Ba2CPNBr2 (Cm) by GGA-PBEsol (remark: doubtful: the cell and its end members may not have kept one structure) → excess enthalpy over a mechanical mixture of C2/m Ba₂CN₂Br₂ and C2/m Ba₂CP₂Br₂ 26.43 meV per atom